the gas-phase dissociative electron attachment e⁻ + LaCl3(OMe2) → LaCl3⁻ + Me2O was studied in ωB97M-V//ωB97X-D3(BJ) (remark: not checked against measurements), where its thermodynamic threshold energy at 0 K equals -0.14 eV. Within LAK ΔSCF on r2SCAN geometries, a Zn atom (neighbours O at 1.86, 1.87 and 1.89 Å; nearest metal Ga at 2.75 Å; 2.62 Å from the defect) at an O vacancy (charge +2; the missing O was bonded to 1 In and 2 Zn; nearest metals Zn at 2.6 Å, Zn at 2.7 Å, In at 3.1 Å, Zn at 3.5 Å and Ga at 3.6 Å) in InGaZnO4 (amorphous, quench rate = 270 K/ps) (remark: not checked against measurements; a learned potential made the glass; includes a lasting rearrangement of the glass; without the cell's charged background, about 0.2 eV higher per unit of positive charge) is found to have a Zn 2p binding energy relative to the average for zinc in the defect-free film of 0.58 eV. The vacancy–O complex (VN–ON) in wurtzite AlN (charge -1, spin 1/2, about Cs symmetry, nucleus: Al with 4 N at 1.88 to 1.91 Å, 3.44 Å from the atom with the most spin, mean of 2 alike) was studied in DD-PBE0 on HSE06 geometries, where its spin density integrated over the atom's Voronoi cell equals 0.006 electrons. Within one-shot HSE06 on r2SCAN+rVV10 orbitals and geometries, a substrate-free film of 3 cation layers cut parallel to (11-20) from a wurtzite-type GaN crystal (P63mc) (adsorbate-free) (remark: not checked against measurements) is found to have a surface formation energy (mean of both faces) of 1.97 J/m² and a formation energy E_f with respect to bulk wurtzite (P63mc) of 1172.1 meV per cation. One Kr atom in amorphous SiCN:H with a hydrogen content of 21 at.% (simulation cell Si46N32C26H28) (bottleneck ring of one model cell (6 Si, 3 C, 3 N), center-to-nearest-atom distance 0.7 Å in the undisturbed glass, minimum contact distance 2.34 Å (Kr···H)) was studied in r2SCAN+rVV10 (remark: not checked against measurements; the glass is a bond-switching model; bonds of the glass change; counted from a lower form of the glass), where its migration barrier from the lowest-energy site to the highest saddle point on the most favorable path through the glass equals 5.49 eV. Within HISS, a regular Si atom (as a self-trapping site) near the interface of HfO2/SiO2 on Si(001) (0.9 Å into the amorphous SiO2 from interface 3, the second interface of SiO2 with HfO2, at a site bonded to 4 O) (remark: one site in one model; shallow levels aren't counted) is found to have a charge state of lowest formation energy over the whole Si band gap of 0.00 e. Within optB88-vdW//rev-vdW-DF2, the reaction Ru(C2H5)Cp(CO)2(g) + 2 HCHO(g) → Ru(s) + 7/2 C2H2(g) + 4 CO(g) + 7/2 H2(g) (remark: this method missed its lab check, putting depositions too far uphill) is found to have a ΔE_elec of reaction of 10.56 eV, a Gibbs free energy change at 200 °C for gaseous reactants and products each at 1 bar of 3.98 eV, a Gibbs free energy change at 300 °C for gaseous reactants and products each at 1 bar of 2.83 eV and a Gibbs free energy change at 400 °C for gaseous reactants and products each at 1 bar of 1.68 eV. the first intermediate in the aqueous cleavage of the Ti-N bond of Ti(OH)3-NHTi(OH)3 (a cluster model of the oxidised surface of a nitride of Ti) by HF2⁻ (3 further explicit waters, etchant at 1 mol/L, a path on which the metal first binds the new group; at this point: with the bond whole and a new group other than water on the metal) was studied in ωB97M-V/SMD//B3LYP-D4, where its Wiberg bond order (WBO) of the titanium–nitrogen bond to the leaving group equals 0.47, its intrinsic atomic orbital (IAO) charge on the Ti center equals 1.44 e, its IAO atomic charge on the departing N atom equals -0.97 e and its Ti-F WBO (newly formed bond) equals 0.60.